When an O atom (neighbours Ga at 1.87 Å (which has 4 O), Ga at 1.88 Å (4 O), Zn at 1.93 Å (4 O); 2.53 Å from the defect) at an O vacancy (charge 0; the missing O was bonded to 2 Ga and 1 Zn; nearest metals Ga at 1.6 Å, Ga at 1.6 Å, Zn at 2.3 Å, Ga at 2.9 Å and Ga at 3.2 Å) in amorphous Ga-Zn-O with Ga:Zn = 5:1 is calculated with r2SCAN (remark: not checked against measurements; a learned potential made the glass; with the core hole its sign may differ), the initial-state ΔBE(O 1s) vs. the O mean in the defect-free film is 0.34 eV and the ΔEB(O 1s, initial state) with respect to the same site in the defect-free cell is 0.40 eV.
When the N_O–Vac_O pair in monoclinic HfO2 (No. 14) (O sites with 4 Hf ligands, mean bond length 2.20 Å, and 4 Hf ligands, mean bond length 2.20 Å, net spin moment 1 μB when the charge is 0 and 0 μB when it is -1, metastable geometry at charge 0) is calculated with HSE06 (remark: the host also self-traps holes; such barriers missed their lab check, and real ones can be far lower), the Marcus barrier height for hole trapping at the defect with charge -1 is 2.37 eV.
When a Ga atom (bonded to 4 O; 3.67 Å from the defect) at interstitial H (charge -1; as a hydroxyl; nearest metals In at 2.5 Å, In at 2.5 Å, Zn at 2.5 Å, In at 2.8 Å and In at 3.0 Å) in amorphous In-Ga-Zn oxide (In:Ga:Zn = 4:1:1) is calculated with HSE06 on r2SCAN geometries (remark: such values missed their lab check; a learned potential made the glass; metals trap two of the electrons, and in HSE06 such forms are almost never as stable as charge +1; includes a lasting rearrangement of the glass), the ⁷¹Ga quadrupole coupling C_Q (eQV_zz/h) is 21.7 MHz.
We ran HISS on a gallium dangling bond bonded to three N with Ge substituted for the gallium atom, near the interface of Si3N4 on the polar faces of GaN (0.6 Å inside GaN from interface 1, Si3N4/GaN on the (0001) Ga face) (remark: one site in one model; a hybrid's energy for a metal is a doubtful reference; not checked against measurements) and found that its passivation reaction energy (negative if exothermic) exchanging atoms with Ge and α-Ga (Fermi level at mid-gap of GaN) is 1.22 eV.